First-principles data

With r2SCAN, we obtain for AgAu2AsS4 in #31 a V/N of 23 A^3/atom.
With PET-MAD-S 1.6 (machine-learned potential), we obtain for In2AlBAs4 in Amm2 a ΔH_f of -0.2 eV per atom.
Calculations on Y6NiGe2 in #189 (-1% (10-10) biaxial strain) with r2SCAN yield a V/N of 25 A^3/atom.
Calculations on RbMg4P3 in #166 with PBEsol yield an electron band mass of 0.35 m_e.